compound, space group, case, method, remark, result
AuPdSn2, P-3m1, "(11-20) surface, 6.3 Å film", PBE, -, mean distance to the nearest neighbour 2.730 Å; distance between the film's outermost nuclei 4.108 Å; shortest distance between two atoms 2.675 Å
Ag₂Al₂Se₃S, "C2, No. 5", -, MACE-MPA-0 (machine-learned potential), -, volume 24.5 Å³ per atom
AlB₄As₅, "R3m, No. 160", "(112̄0) slab, 5.3 Å film", PBEsol, -, density of states within about 0.2 eV of the Fermi level 0.281 states/eV per atom
L12 PdAu3, Pm-3m, "neutral B interstitial, 32-atom cell, Au-rich", PBE, doubtful: it includes the strain energy of another functional's geometry, defect formation energy 0.96 eV
CaLaAlO4, I4mm, "Ge substituting for Al, 1 in 5", rSCAN, doubtful, net spin moment of the cell 0.110 μB; largest spin moment on one atom 0.013 μB
Ba3ZnP2S, P4/mmm, "(110) surface, 13.2 Å film", SevenNet-0 (machine-learned potential), -, surface energy 0.27 J/m²
SnPt₃S₈, "P3̄m1, No. 164", "2D slab, 1 layer", PBE+D3(BJ), -, energy of formation -0.38 eV per atom
Li₈Ag₄BiSb₃, "P4̄3m, No. 215", -, PBEsol, -, volume 17.9 Å³ per atom
β-Ge₃N₄, "P6₃/m, No. 176", "neutral native nitrogen interstitial, 28-atom cell", PBEsol, -, largest shift of a host atom 0.841 Å
NbTi₃O₈, "C2/m, No. 12", -, PBEsol, -, lattice constant a 9.313 Å; lattice constant b 5.927 Å; lattice constant c 4.656 Å; density 4.710 g/cm³; mean distance to the nearest neighbour 1.967 Å; β of the conventional cell 90.44 °
HfZrTiN3, Imm2, -, PET-OMat-S (machine-learned potential), -, lowest optical phonon at the zone centre (negative if imaginary) 137.1 cm⁻¹
WMoS4, P-6m2, "In substituting for W, 1 in 4", PBE+D3(BJ), -, substitution energy 5.38 eV
AlGa₅P₆, "Cm, No. 8", "(010) slab, 17.5 Å film", PBEsol, doubtful: it includes the strain energy of another functional's geometry, surface energy 0.89 J/m²
ordered Mg₀.₅Zn₀.₅Te, "R3m, No. 160", "(112̄0) slab, 6.6 Å film", PET-OMat-S (machine-learned potential), -, surface energy 0.28 J/m²
PdNiGe₂, "Pmn2₁, No. 31", -, SevenNet-0 (machine-learned potential), -, bulk modulus 118 GPa
ordered Sn₀.₂₅Ge₀.₁₂₅Si₀.₆₂₅, "P4̄2m, No. 111", "neutral tin-on-germanium antisite, 32-atom cell", GLLB-SC, -, calculated widest gap near the Fermi level 0.681 eV; calculated gap between filled and empty levels 0.681 eV
CoPt₂Ni, "Cmmm, No. 65", -, PBEsol, -, lattice constant a 5.341 Å; lattice constant b 14.45 Å; lattice constant c 2.671 Å; density 16.36 g/cm³; mean distance to the nearest neighbour 2.605 Å; mean distance from Pt to its 12 nearest neighbours 2.632 Å
CoNbO₄, "C2/m, No. 12", "(110) slab, 10.8 Å film", PBEsol, -, electron affinity 5.52 eV
Sn₂Ge₄Te₃Se₃, "Cm, No. 8", -, SevenNet-l3i5 (machine-learned potential), -, energy of formation -0.22 eV per atom
Nb6BiSb, Pm-3, -, SevenNet-0 (machine-learned potential), -, transverse speed of sound in a polycrystal 2.321 km/s; elastic Debye temperature 290.2 K
InGa₂N₃, "Cm, No. 8", "lead replacing indium (site 1 of 2), 1 in 4", PBEsol, -, substitution energy 2.28 eV
LiBaGaP₂, "I4̄m2, No. 119", "(100) slab, 4.0 Å film", PBEsol, -, electron affinity 2.67 eV
parascandolaite (KMgF₃), -, -, LDA, -, calculated band gap 7.27 eV
Sr₃Fe₂O₅, "Immm, No. 71", "(010) slab, 3.8 Å film", r²SCAN, doubtful: it includes the strain energy of another functional's geometry, surface energy 0.78 J/m²